* protolytic elimination of HCl from MoO(CH3O)Cl3 + CH3OH to form MoO(CH3O)2Cl2 in the gas phase: ωB97X-D3(BJ) d(Mo–O) of the new bond in the first product 1.84 Å, Mayer bond order of the new Mo-O bond in the first product 1.08, Hirshfeld charge of Mo in the first product 0.90 e, length of the new hydrogen–chlorine bond in the second reaction product 1.28 Å, BO_Mayer(H–Cl) of the new bond in product 2 0.99
* reaction SiH2SiH2* → 2 SiH2* on Ni-terminated δ-Ni2Si(100) (axes b < a < c) precovered with 2.9 PF3 per nm², lateral cell area: 1.05 nm²: rev-vdW-DF2 (remark: this method missed its lab check on clean surfaces' barriers; the layer rearranges into a higher form than its reference, and a lower one may exist; an earlier saddle may be higher) forward activation barrier from the adsorbed reactant 0.96 eV, reverse activation energy relative to the separately adsorbed products 0.78 eV, ΔEa,app (covered − clean), with gas-phase reference states 0.70 eV
* a shorted capacitor of tetragonal (P4mm) KNbO3 (001) between Ru-ended RuAl(001) electrodes, 16 cation planes thick, ending in NbO2 below and KO above, CsCl-type RuAl strained to fit the film, abrupt single-domain model, at the bottom electrode: PBEsol with a finer k-mesh on r2SCAN+rVV10 geometries (remark: the same calculation in r2SCAN+rVV10 missed its lab check; the electrode is strained by up to 5.8%; sensitive to the k-mesh; carriers spilled into the film in r2SCAN+rVV10, so barriers and fields reflect a pinned band edge, not the interface; includes any change in the interface's bonding) change in electron barrier height on polarisation reversal (pointing away from the electrode minus towards it) 0.55 eV
* wurtzite AlN with Zn on 16.7% of the cation sites and Ti on 16.7% of the cation sites, (0001) film at +1% biaxial strain, one quasi-random Al32Zn8Ti8N48 cell, uniform polarization reversal through the layered hexagonal structure: HSE06 on r2SCAN+rVV10 geometries (remark: not checked against measurements) polarization switching barrier 265.8 meV per formula unit
* monoclinic HfO2 (P21/c), Bi on Hf's site, charge 0, spin 1/2, about C1 symmetry, nucleus: O with 2 Hf at 2.06 to 2.07 Å and 1 Bi at 2.19 Å, 2.19 Å from the atom with the most spin: HSE06 (remark: this charge is never the stable one) isotropic hyperfine interaction with the oxygen-17 nucleus -16.2 MHz, A_dip(¹⁷O) (A∥ = A_iso + 2A_dip) -13.5 MHz, net spin within the atom's Voronoi cell 0.079 electrons, PAW-sphere s spin population of the atom 0.002 electrons, PAW-sphere p spin population of the atom 0.068 electrons
* amorphous In-Ga-Zn-O (In:Ga:Zn = 1:4:1), O atom (neighbours Ga at 1.80 Å (which has 4 O), Ga at 1.81 Å (4 O), Ga at 2.00 Å (4 O); 2.34 Å from the defect) at interstitial H (charge -1; as H on metal; nearest metals Ga at 1.6 Å, Zn at 1.8 Å, Ga at 2.8 Å, Ga at 2.9 Å and Ga at 3.0 Å): r²SCAN (remark: such values missed their lab check; a learned potential made the glass; usually not the lowest form at this charge) ¹⁷O quadrupolar coupling constant C_Q 5.82 MHz, EFG asymmetry parameter η 0.68
* the first intermediate in the aqueous cleavage of the Si-Ge bond of SiF3-Ge(GeH3)3 (a cluster model of SiGe) by HF, 3 further explicit waters, etchant at 1 mol/L, associative path; at this point: adduct: ωB97M-V/SMD//B3LYP-D4 Wiberg bond index of the Si–Ge bond to the leaving group 0.86, IAO charge on the central Si atom 1.74 e, IAO atomic charge on the departing Ge atom -0.23 e
* tungsten mononitride (Pm-3m), interstitial Sc: optB86b-vdW on r2SCAN geometries (remark: not checked against measurements) heat of solution of Sc from bulk scandium -2.77 eV
* one W adatom on the Cu(100) surface biaxially compressed by 3%: transition-state theory on r2SCAN+rVV10 (remark: not checked against measurements; the adatom is metastable, as it's lower once it enters or rearranges the surface; functionals disagree on its spin; the prefactor is assumed, and may be tenfold off) kex per path, adatom ↔ surface atom (T = 25 °C) 0.61 s⁻¹, kex per path, adatom ↔ surface atom (T = 100 °C) 210 s⁻¹, kex per path, adatom ↔ surface atom (T = 250 °C) 160000 s⁻¹, kex per path, adatom ↔ surface atom (T = 400 °C) 6.3e+06 s⁻¹
* amorphous In-Ga-Zn-O (In:Ga:Zn = 1:3:2), O atom (bonded to 2 Ga and 1 Zn; 3.43 Å from the defect) at an O vacancy holding one H (charge +1; as H on metal; the missing O was bonded to 2 In and 1 Ga; nearest metals In at 1.9 Å, In at 2.1 Å, Ga at 2.8 Å, Zn at 3.3 Å and Ga at 3.4 Å): HSE06 on r2SCAN geometries (remark: such values missed their lab check; a learned potential made the glass) ¹⁷O quadrupolar coupling constant C_Q 5.71 MHz
* HfF4 (100) with one HfF4 unit added, reaction Hf* + 4 F* + 3 SiH4(g) → HfH3F(g) + 3 SiH3F(g) at the added Hf atom (originally bonded to 6 F), A = 1.52 nm² per surface cell: RPBE//r2SCAN+rVV10 (remark: r2SCAN+rVV10 missed its lab check on which materials etch) energy change of the overall reaction per etched atom 3.44 eV
* PtAl2 (Fm-3m), P trapped at a vacancy of Pt: r²SCAN (remark: not checked against measurements; the lowest interstitial has a host atom off its site, which may take a high barrier to reach; in the undisturbed crystal it would dissolve less, bind to vacancies much more strongly and perhaps move faster) log₁₀ cv for 50% P trapping at 100 °C (cv in vacancies per host atom) -36.3, log₁₀ cv for 50% P trapping at 400 °C (cv in vacancies per host atom) -20.0, log₁₀ cv for 50% P trapping at 800 °C (cv in vacancies per host atom) -12.4
* Hf on B's site in free-standing monolayer h-BN: rev-vdW-DF2 (remark: depends on the cell's size; a lower bound, as the guest's own compounds aren't counted; not checked against measurements) E_f(q = 0), B-rich, μ_Hf = μ(hcp Hf) 4.00 eV, E_f(q = 0), N-rich, μ_Hf = μ(hcp Hf) 1.45 eV
* AlN (000-1) surface, 2×2, Al adatoms, otherwise adsorbate-free, reaction C3H8(g) → CH(CH3)2* + H* (dissociative adsorption; CH(CH3)2 goes to the Al adatom and H to the N rest atom) at an adatom and the nearest rest atom (bare Al and bare N), lateral cell area of 1.00 nm²: rev-vdW-DF2//r2SCAN+rVV10 (remark: not checked against measurements) adsorption energy of the reactant before it reacts (negative values mean binding) -0.52 eV, reaction energy with the separated reactants as the zero of energy, to the product -2.15 eV
* Pca2_1 HfO2 (111) slab in vacuum (6 cation layers), c as the polar axis, per 1×2 cell of area 90 Å²: 2 Al replacing Hf in the innermost layers, 1 O missing, negative surface decorated with 2 H⁺ and positive surface with as many OH⁻: r2SCAN on r2SCAN+rVV10 geometries (remark: not checked against measurements) solution energy relative to corundum and monoclinic HfO2 1.602 eV per Al
* hydroxylated monoclinic ZrO2(-111), with 4.5 bridging OH per nm², O atom (bonded to C, and to Zr of the surface) of intact adsorbed EtCOOH, coverage 0.75 per nm²: r2SCAN ΔSCF on r2SCAN+rVV10 geometries (remark: not checked against measurements; at best metastable, as a reacted form is lower; a bond of the surface opens) O 1s BE shift from gas-phase EtCO2H O bonded to C -1.29 eV, initial-state part of the O 1s shift (relative to O bonded to C in gaseous EtCOOH) 0.35 eV, final-state (screening) part of the O 1s shift (relative to O bonded to C in gaseous EtCOOH) -1.64 eV
* wurtzite zinc(II) oxide (P6_3mc), Sn–Si defect pair (Sn_{Zn}–Si_{Zn}), most stable geometry for each charge state: HSE06 (remark: not checked against measurements) V_rel (q = +2, EF = VBM) 10.7 Å^3, V_rel (q = +2, EF = CBM) 15.9 Å^3, dΔE_f/dε for (001) in-plane biaxial strain (positive in tension), q = +2, εF = 0 at the VBM -75 meV/%, strain sensitivity of the defect formation energy under [100] uniaxial tensile stress, signed minimum over orientations (q = +2, Fermi level at VBM) -35 meV/%, max ∂E_form/∂ε for [100] uniaxial stress, tension positive, maximum taken over orientations, charge state q = +2, εF = VBM 6 meV/%
* cubic aluminum arsenide, Te–Si defect pair (Te_{As}–Si_{Al}), charge 0, C3v symmetry, local vibrational mode: the highest of 3, 2-fold degenerate, in a phonon gap: r²SCAN fraction of the mode's kinetic energy localized on the defect's Si atom 0.26, mode kinetic energy fraction on Al at 2.93 Å from the defect Si atom (higher value of 2 such neighbors) 0.11, mode kinetic energy fraction on Al at 2.94 Å from the defect's Si 0.10, KE(Al)/KE(mode) for Al at 2.93 Å from defect Si (lower ratio of 2 such atoms) 0.10
* the reaction Ni(CH2CHCH2)(Cp)* → Ni(Cp)* + CH2CHCH2* on Ni/Si-terminated NiSi(111) precovered with 7.8 Ni per nm², 1.16 nm² cell: harmonic transition-state theory on RPBE//rev-vdW-DF2 (remark: the barrier may be far too high, as the top wasn't joined to the reactant; a lower path, on which other bonds change too, may exist; no saddle, as the path falls straight to the products; may be too fast, as any rise to the separated fragments isn't counted) log10 of the reactive uptake coefficient per gas-surface collision at T = 300 °C 0.0
* a-InZnO (In:Zn = 1:5), Zn atom (bonded to 4 O at 1.91 to 2.10 Å), pristine, quenched model 6: HSE06 on r2SCAN geometries (remark: such values missed their lab check; a learned potential made the glass) ⁶⁷Zn quadrupolar coupling constant C_Q 24.3 MHz
* reaction Ni(dmap)2* → Ni(dmap)* + dmap* on Al/Ni-terminated NiAl(110) precovered with 1.8 dmap per nm², 1.64 nm² cell, dmap: 1-dimethylamino-2-propoxide: r2SCAN+rVV10//rev-vdW-DF2 (remark: the same calculation in rev-vdW-DF2 missed its lab check on clean surfaces' barriers; the layer rearranges into a higher form than its reference, and a lower one may exist; the search may have missed a lower arrangement of the layer; DFT didn't follow the whole path) forward activation barrier from the adsorbed reactant 0.58 eV
* perovskite (PbTiO3)_8 containing 1 substitutional Zr at Ti positions, sp. gr. P4mm, zero applied stress: HSE06 on r2SCAN+rVV10 geometries (remark: not checked against measurements; functionals give different forms of the perovskite cell) calculated band gap 2.98 eV
* protolytic elimination of HF from SiF2(OH)2 + H2O to form SiF(OH)3 in the gas phase: ωB97M-V//ωB97X-D3(BJ) ΔH_rxn at 298 K 37.4 kJ mol⁻¹, reaction Gibbs energy ΔrG at 100 °C and 1 bar 40.7 kJ mol⁻¹, reaction Gibbs energy ΔrG at 200 °C and 1 bar 41.4 kJ mol⁻¹, reaction Gibbs energy ΔrG at 300 °C and 1 bar 41.9 kJ mol⁻¹, reaction Gibbs energy ΔrG at 400 °C and 1 bar 42.2 kJ mol⁻¹
* amorphous In-Ga-Zn-O (In:Ga:Zn = 3:1:2), O atom (bonded to 1 In and 3 Zn; 3.10 Å from the defect) at an O vacancy holding two H (charge 0; as two H on metals; the missing O was bonded to 1 In and 2 Zn; nearest metals Zn at 2.0 Å, In at 2.0 Å, Zn at 2.3 Å, In at 3.2 Å and Ga at 3.5 Å): LAK on r2SCAN geometries (remark: such values missed their lab check; a learned potential made the glass) ¹⁷O quadrupolar coupling constant C_Q 2.27 MHz
* orthorhombic antimony(III) sulfide, Ta replacing Sb, substitutional on Wyckoff letter c (multiplicity 4), sulfur coordination number 5, mean neighbour distance 2.70 Å: HSE06 (remark: a lower state may be missing) luminescence band width at 300 K for capture of a hole by the defect with charge +1 0.33 eV
* wurtzite ZnS with Cd on 33.3% of the cation sites, stress-free, one quasi-random Zn32Cd16S48 cell: PBEsol (remark: not checked against measurements) longitudinal wave velocity along the c axis at constant electric displacement 5.33 km s⁻¹
* Al(CH3CH(CH2)CH3)3 adsorbed on Al/Sc-terminated Al3Sc(111) precovered with 2.0 acac per nm², 2.03 nm² cell, acac: acetylacetonate: rev-vdW-DF2 (remark: this method missed its lab check on clean surfaces; it binds differently on the clean surface) adsorption energy relative to that on the clean surface (positive = destabilized) 0.62 eV
* zincblende indium(III) phosphide, vacancy–C defect pair (v_{P}–C_{P}), charge +1, spin 1/2, about Cs symmetry, nucleus: In with 3 P at 2.53 to 2.54 Å, with the most spin: HSE06 (remark: this charge is never the stable one; the isotropic part lacks core polarization) isotropic part of the ¹¹⁵In hyperfine interaction 585 MHz, axial component of the ¹¹⁵In hyperfine tensor, (A∥ − a_iso)/2 74.2 MHz
* Si(111):H with one H on every atop site, band of the N-C stretch of CH2 bonded to C and N (mixed with the N-C stretch of CH3 bonded to N; 3 modes per cell) at the reacting site after the step Si-H* + Hf(NEtMe)4 → Si-Hf(NEtMe)3* + HNEtMe, A_cell = 1.2 nm²: rev-vdW-DF2 (remark: the product may have lower forms) harmonic vibrational frequency (intensity-weighted average) 1146 cm-1
* amorphous In-Ga-Zn-O (In:Ga:Zn = 1:1:2), Zn atom (neighbours O at 1.96, 2.00 and 2.01 Å; H at 1.60 Å; nearest metal Zn at 2.73 Å; 1.6 Å from the defect) at an O vacancy holding one H (charge -1; as H on metal; the missing O was bonded to 1 Ga and 2 Zn; nearest metals Zn at 1.6 Å, Ga at 1.7 Å, Zn at 2.1 Å, Zn at 3.2 Å and Ga at 3.3 Å): r²SCAN (remark: not checked against measurements; a learned potential made the glass; it may ionize in a larger cell; metals trap two of the electrons, and in HSE06 such forms are almost never as stable as charge +1; without the cell's charged background, about 0.2 eV higher per unit of positive charge; with the core hole its sign may differ) initial-state Zn 1s core-level shift (CLS) from the mean Zn binding energy in the defect-free film 0.36 eV, Zn 1s binding energy shift in the initial-state approximation, relative to the same atom without the defect 0.33 eV
* low-density amorphous structure of InGaZnO4 at 5.24 grams per cubic centimetre, O atom (neighbours Ga at 1.81 Å (which has 4 O), Zn at 2.01 Å (4 O), In at 2.08 Å (5 O)), quenched, defect-free, sample ID 8, 1 eV broadening applied, energy calibrant: measured ZnO peak: r2SCAN with a full core hole (remark: such values missed their lab check; a learned potential made the glass) O K-edge XANES onset energy at σ = 0.25 Mb 531.71 eV, centroid energy of the O K-edge absorption spectrum between 528 and 548 eV 538.60 eV, O K-edge XANES peak energy (peak 1 of 5) 534.4 eV, O K-edge NEXAFS peak energy (2nd peak out of 5) 536.7 eV, energy of the 3rd of 5 peaks in the O K-edge XAS spectrum 538.4 eV, location of the 4th of 5 maxima in the O K-edge absorption cross-section 542.5 eV
* bilayer of GaSe-type GaInS2 (S-Ga-In-S from the bottom) sliding from AbbA BccB to AbbA CaaC stacking, registry given bottom first, anions in caps: r2SCAN+rVV10 lattice constant (fixed at the monolayer value) 3.709 Å